hexagonal Au1 N2 Zr1 (space group P6_3/mmc), element: Zr / r2SCAN, with a core hole / average Zr 3d5/2 binding energy (core-hole method) 179.15 eV / maximum Zr 3d5/2 BE difference between sites 0.00 eV